Calculated properties

PBEsol predicts that RbMoTeO6 (P312) (-1% uniaxial strain along [0001]) has a mean density of states in a window of roughly ±0.2 eV centred on E$_F$ of 0.192 states/eV per atom, a strain energy of 0.167 meV atom⁻¹ and a longitudinal stress in uniaxial tension (+) or compression (−) of -0.331 GPa.